According to ωB97M-V with measured sublimation enthalpies and rev-vdW-DF2's formation energy of the solid, the reaction Ru(acac)2(CO)2(g) + 8/3 SiH2I2(g) → RuSi(s) + SiI4(g) + 2 CH3CHO(g) + 4/3 CH3CCH(g) + 2/3 SiI2(g) + 4 CO(g) + 3 H2(g) (acac: acetylacetonate) (remark: this method missed its lab check) has a heat of reaction at 298 K (ΔH) of 5.35 eV.
According to LAK on r²SCAN geometries, an O atom (bonded to 2 In, 1 Ga and 1 Zn; to 1 In, 1 Ga and 1 Zn without the defect; 3.97 Å from the defect) at an O vacancy (charge 0; the missing O was bonded to 2 In and 2 Zn; nearest metals In at 2.1 Å, In at 2.1 Å, Zn at 2.5 Å, Zn at 2.6 Å and Ga at 3.7 Å) in amorphous InGaZnO4 of low density (5.24 g/cm³) (remark: such values missed their lab check; a learned potential made the glass; includes a lasting rearrangement of the glass) has a ¹⁷O NMR quadrupolar coupling parameter C_Q of 2.08 MHz.
According to r²SCAN+rVV10, the etch step (*O)3Si(CH3) + HCl(g) → (*O)3SiCl + CH4(g) (HCl replacing CH3) on amorphous SiO2 with 4.1 × 10¹⁴ Si-CH3 groups/cm² (four-coordinate Si site, Si-O = 1.61/1.64/1.66 Å and Si-C = 1.84 Å in the initial state, 1.84 Å bond dissociates, 1.45 nm² periodic cell) (remark: may include the release of crowding strain; one patch of a glass that a learned potential made; one site of one small amorphous model) has a length of the newly formed Si–Cl bond in the product of 2.03 Å.
According to optB88-vdW//rev-vdW-DF2, NH3 on Mo(111) (remark: the same calculation in rev-vdW-DF2 missed its lab check) has a binding energy to the surface (negative if bound) of -1.09 eV.
According to r²SCAN + spin-orbit coupling + Boltzmann transport with a constant mean free path, Pd3Be (space group Cmcm) (r2SCAN structure, axes a < c < b) (remark: the same calculation in r2SCAN missed its lab check) has a 295 K Hall concentration (unsigned, from the mean Hall coefficient) of 3.71 ×10²² cm⁻³ and a Hall mobility at 295 K normalized to a 1 nm mean free path of 1.40 cm²/Vs.
According to HSE06 on r²SCAN geometries, an O atom (bonded to 4 In; 2.99 Å from the defect) at an O vacancy holding one H (charge +1; as H on metal; the missing O was bonded to 3 In; nearest metals In at 2.0 Å, In at 2.1 Å, In at 2.5 Å, Ga at 3.2 Å and In at 3.5 Å) in indium gallium oxide (amorphous, 1 In per 1 Ga) (remark: such values missed their lab check; a learned potential made the glass) has a ¹⁷O NMR quadrupolar coupling parameter C_Q of 1.69 MHz.
At the RPBE level, the exchange of a solute Si atom with a neighboring W vacancy in cubic tungsten (space group Im-3m) (jump vector (0.5, 0.5, 0.5) in fractional coordinates, jump length 2.74 Å) (remark: not checked against measurements) shows a migration barrier of 0.23 eV.
At the r²SCAN+rVV10 level, bis(ethylcyclopentadienyl)ruthenium adsorbed on a full inhibitor layer of butanethiol (bound by BuSH + OH* → C4H9S* + H2O; 2.7 per nm²) on amorphous TiO2 film surface with an areal OH density of 4.1/nm² (lateral cell area: 1.46 nm²) (remark: one patch of a glass that a learned potential made) shows a smallest separation between an H atom of the molecule and an S atom of an inhibitor of 2.84 Å, a z(Ru, precursor) − z(top heavy atom, undisturbed layer) of 0.7 Å and an adsorbate net charge from Bader analysis of 0.01 e.
At the r²SCAN+rVV10 level, a surface N atom (bonded to 2 Si, and to In of the adsorbate; 1.4 Å below the adsorbate-free surface's top heavy atom) beside the adsorbed product of the step N-H* + InMe3 → N-InMe2* + CH4 on β-Si3N4 (0001) with surface densities of 6.0 nm⁻² for NH2 and 6.0 nm⁻² for NH (adsorption density 0.67 nm⁻²) (remark: the product may have lower forms) shows an internuclear distance of the nitrogen-silicon bond of 1.69 Å and a N–In bond length to the adsorbate of 2.17 Å.
According to rev-vdW-DF2 on r²SCAN+rVV10 geometries, one Na atom on free-standing graphene with a four-atom hole (one C and its three neighbours) whose 6 rim atoms each carry one H (remark: the same calculation in r2SCAN+rVV10 missed its lab check) has an E_sheet + E_free atom − E_sheet+atom at the most stable site of 1.32 eV, an ETS − E_free atom for penetration through the sheet of -0.68 eV, an energy at the most stable site relative to an adatom on the pristine sheet of -0.61 eV and an energy difference between the penetration transition state and an adatom on the pristine sheet, positive if the transition state is higher of 0.03 eV.
At the PBEsol level, wurtzite GaN with 25% Dy on the cation sublattice (σ = 0, monodomain, single SQS configuration, Ga36Dy12N48) (remark: the same calculation in r2SCAN+rVV10 missed its lab check) shows a piezoelectric strain coefficient d33 of 11.0 pm/V, a piezoelectric strain coefficient d31 of -4.9 pm/V, a piezoelectric strain coefficient d15 of -4.8 pm/V and a thin-film piezoelectric coefficient d33,f along c, substrate-clamped of 6.41 pm/V.
According to PBE0-D3(BJ)//ωB97X-D3(BJ), gaseous Co(CO)(NO)(PH3) (name: carbonyl(nitrosyl)(phosphine)cobalt) (remark: not checked against measurements; not a one-electron transition, so may not be a spectrum's first strong band) has an ionisation energy (vertical) of 7.22 eV.
At the ωB97M-V/SMD//B3LYP-D4 with 12 explicit outer waters plus a DLPNO-CCSD(T) correction found without them level, the aqueous equilibrium [NbO(OH)4(H2O)]⁻ + C3H4O4 ⇌ [NbO(C3H2O4)(OH)2(H2O)]⁻ + 2 H2O (ligand, in any protonation state: malonate) (remark: not checked against measurements, and ωB97M-V/SMD's mean absolute error on binding constants is 1.8 log units) shows a log Keq at 25 °C of 11.0.
According to HSE06 on r²SCAN geometries, an O atom (bonded to 4 Zn; 2.72 Å from the defect) at interstitial H (charge -1; as H on metal; nearest metals Zn at 1.7 Å, Zn at 1.7 Å, Zn at 1.8 Å, Zn at 2.8 Å and In at 3.2 Å) in indium zinc oxide (amorphous, 1 In per 2 Zn) (remark: such values missed their lab check; a learned potential made the glass; it may ionize in a larger cell; usually not the lowest form at this charge) has a ¹⁷O NMR quadrupolar coupling parameter C_Q of 2.02 MHz.
According to HSE06, interstitial Ni in ferroelectric LiTaO3 (space group R3c) has a dNN(Ni–O) at q = +4 of 1.83 Å, a dNN(Ni–O) at q = +3 of 1.85 Å, a dNN(Ni–O) at q = +2 of 2.04 Å, a dNN(Ni–O) at q = +1 of 2.06 Å and a dNN(Ni–O) at q = 0 of 1.80 Å.
According to scalar-relativistic r²SCAN, the F + Ge system (two neutral atoms in free space) (lab energies for F on stationary Ge, classical scattering off the repulsive wall of the lowest electronic state found) (remark: not checked against measurements) has a Sn at 126 eV of 105 eV Å², a Sn at 378 eV of 188 eV Å², a Sn at 1262 eV of 295 eV Å² and a Sn at 3785 eV of 401 eV Å².
According to PBEsol (partly with r²SCAN force constants) + T-matrix and Boltzmann transport, substitutional Na on the Ga site in α-gallium(III) nitride (defect charge -2, concentration 1e20 cm⁻³, carrier-phonon scattering not included) (remark: the same calculation in r2SCAN missed its lab check on dopants that give free carriers) has a ⟨τph-def⁻¹⟩ at 1 THz (mass difference only) of 0.021 ns⁻¹, a ⟨τph-def⁻¹⟩ at 1.5 THz (mass difference only) of 0.10 ns⁻¹, a ⟨τph-def⁻¹⟩ at 2 THz (mass difference only) of 0.32 ns⁻¹, a ⟨τph-def⁻¹⟩ at 3 THz (mass difference only) of 1.6 ns⁻¹, a ⟨τph-def⁻¹⟩ at 4 THz (mass difference only) of 5.8 ns⁻¹ and a ⟨τph-def⁻¹⟩ at 6 THz (mass difference only) of 41 ns⁻¹.
At the B2GP-PLYP-D3(BJ)//ωB97X-D3(BJ) level, the gas-phase dissociative ionization e⁻ + SnMeCl3 → SnCl3⁺ + CH3 + 2 e⁻ (remark: not checked against measurements) shows a thermochemical reaction threshold ΔE(0 K) of 11.53 eV.
According to r2SCAN, interstitial H in alpha-Ga2O3 (space group R-3c) (charge +1) has a minimum principal value of the onsite force-constant tensor Φii of the hydrogen atom of 2.8 eV/Å², a H self-force constant in the principal direction of intermediate stiffness of 5.8 eV/Å² and an on-site spring constant k_max of hydrogen in the direction of greatest stiffness of 36.3 eV/Å².
At the scalar-relativistic r²SCAN level, the Pd + Ag system (two neutral atoms in free space) (pair potential normalized to the Coulomb repulsion of the bare nuclei, lowest electronic state obtained) (remark: not checked against measurements) shows a ratio of the interatomic potential to the unscreened nuclear Coulomb repulsion at 2.4 Å of -0.000109.
According to RPBE, the Σ15 (5-12)[11-2] symmetric tilt grain boundary in fcc Al (remark: not checked against measurements) has an ideal work of separation of 1.35 J m-2.
According to r²SCAN+rVV10, a free-standing (111) film of 5 cation layers cut from cubic P-43m ZrO2 (with 2 × (O replaced by 2 F) on each face per 45 Å² cell) (remark: not checked against measurements; the film left that phase as it relaxed, and what it became depends on the search) has a mean F–cation distance for F atoms bonded to 1 cation at the surface of 1.89 Å, a mean Bader charge on surface fluorine atoms coordinated to 1 cation of -0.66 e, a mean bond length of surface fluorine with 3 cation neighbours of 2.33 Å, a ⟨q_Bader⟩ of surface F_3c of -0.78 e, a mean bond length of surface oxygen with 3 cation neighbours of 2.13 Å and a ⟨q_Bader⟩ of surface O_3c of -1.32 e.
At the r²SCAN+rVV10 level, (Zn, Si)-codoped w-AlN with Zn on 8.33% and Si on 8.33% of cation sites ((0001) film, equibiaxial strain +1%, one SQS realization (Al40Zn4Si4N48), single polarization domain) shows a clamped-ion piezoelectric constant e33 of -0.43 C m⁻², an internal-strain contribution to the piezoelectric constant e33 of 2.02 C m⁻² and a clamped-ion elastic constant C33 of 463 GPa.
At the HSE06 on r²SCAN+rVV10 geometries level, a slab model of the monoclinic HfO2 (011) surface (P21/c, free-standing, 8 cation layers) (pristine surface) (remark: this method missed its lab check; the k-mesh can miss a band edge) shows an IE from the bulk valence band edge (two-face mean) of 7.02 eV.